Computed values

r²SCAN+rVV10 run on polar orthorhombic Hf0.5Zr0.5O2 (space group 29) with cation-site Mg at 6.25% and compensating O vacancies on 3.12% of the O sublattice, Hf15Zr15Mg2O62 SQS (one configuration), (111) film strained biaxially by -2%, collective polarization reversal, o-t-o path (remark: the tetragonal structure is distorted) finished: average volume per cation in the transition-state structure = 32.96 Å^3, calculated band gap (at the transition state) = 4.40 eV
r²SCAN+rVV10 run on polar orthorhombic ZrO2 (space group 29) with cation-site Ga at 6.25% and compensating O vacancies on 1.56% of the O sublattice, (111) thin film, in-plane biaxial strain +1%, one Zr30Ga2O63 quasirandom supercell, homogeneous ferroelectric switching along the Pbcm path in which O²⁻ penetrates the cation planes finished: average volume per cation in the transition-state structure = 33.50 Å^3, calculated band gap (at the transition state) = 3.82 eV
r²SCAN+rVV10 run on Zn-Ti co-doped wurtzite AlN with 8.33% Zn and 8.33% Ti on the cation sites, (0001) layer under equibiaxial strain of -2%, one Al40Zn4Ti4N48 special quasi-random cell, domain-wall-free polarity inversion through the h-BN-like layered structure finished: average volume per cation in the transition-state structure = 18.76 Å^3, lattice parameter ratio c/a of the transition-state structure = 1.491, calculated band gap (at the transition state) = 1.51 eV
r²SCAN+rVV10 run on polar orthorhombic (Pca21) ZrO2 with La on 6.25% of the cation sites and compensating vacancies on 1.56% of the O sites, clamped to the polar phase's (001) plane at +3% biaxial strain, in its own lowest orientation, one quasi-random Zr30La2O63 cell finished: crystal volume per cation-sublattice site = 35.76 Å^3, average in-plane normal stress, (σ1 + σ2)/2, tension positive = 7.4 GPa
r²SCAN+rVV10 run on AlN in the flat-layer P6_3/mmc-type hexagonal structure (planarity imposed), with Mg on 16.7% and Zr on 16.7% of cation sites, in-plane cell vectors of the wurtzite phase's (0001) plane scaled by +1% biaxial strain, one special quasi-random Al32Mg8Zr8N48 cell finished: crystal volume per cation-sublattice site = 20.86 Å^3, c/a ratio = 1.371, average in-plane normal stress, (σ1 + σ2)/2, tension positive = -19.0 GPa
r²SCAN+rVV10 run on polar orthorhombic (Pca21) HfO2 with Lu on 6.25% of the cation sites and compensating vacancies on 1.56% of the O sites, (111) film at 0% biaxial strain, one quasi-random Hf30Lu2O63 cell, uniform polarization reversal with the polar and spacer layers swapping roles finished: average volume per cation in the transition-state structure = 33.25 Å^3, calculated band gap (at the transition state) = 4.29 eV
r²SCAN+rVV10 run on tetragonal P42/nmc HfO2 with Ba and Ta substituting 3.12% and 6.25% of the cations, respectively, fully relaxed, single Hf29Ta2BaO64 SQS (remark: the tetragonal cell is distorted, and is tetragonal only on average) finished: crystal volume per cation-sublattice site = 33.48 Å^3
r²SCAN+rVV10 run on ZrO2:(Al,H) in the polar Pca2₁ phase, 6.25% cation-site Al and 3.12% anion-site H, fully relaxed, one Zr30Al2O62H2 SQS, uniform shift-across (SA) switching path through Pbcm, O passing through the cation planes finished: average volume per cation in the transition-state structure = 32.51 Å^3, calculated band gap (at the transition state) = 4.38 eV
r²SCAN+rVV10 run on wurtzite Al0.75Sc0.25N with P on 2.08% of the anion sites, stress-free, one quasi-random Al36Sc12PN47 cell, lowest unconstrained path found for polarization reversal in 48 formula units finished: average volume per cation in the transition-state structure = 23.07 Å^3, lattice parameter ratio c/a of the transition-state structure = 1.548, calculated band gap (at the transition state) = 3.00 eV
r²SCAN+rVV10 run on HfO2:(La,Nb) in the polar Pca2₁ phase, on 6.25% and 6.25% of cation sites respectively, film orientation (001), biaxial strain +2%, one Hf28La2Nb2O64 SQS, switching path: uniform, polar ↔ spacer layer swap finished: average volume per cation in the transition-state structure = 35.17 Å^3, calculated band gap (at the transition state) = 3.60 eV
r²SCAN+rVV10 run on polar orthorhombic (Pca21) Hf0.25Zr0.75O2 with Ca on 6.25% of the cation sites and compensating vacancies on 3.12% of the O sites, stress-free, one quasi-random Zr23Hf7Ca2O62 cell finished: crystal volume per cation-sublattice site = 34.05 Å^3, mean polar shift of the anions from ideal fluorite positions = 0.265 Å
r²SCAN+rVV10 run on antipolar orthorhombic (Pbca) ZrO2 with uncompensated vacancies on 1.56% of the O sites, clamped to the polar phase's (001) plane at -2% biaxial strain, in its own lowest orientation, Zr32O63 cell finished: crystal volume per cation-sublattice site = 33.71 Å^3, average in-plane normal stress, (σ1 + σ2)/2, tension positive = 1.0 GPa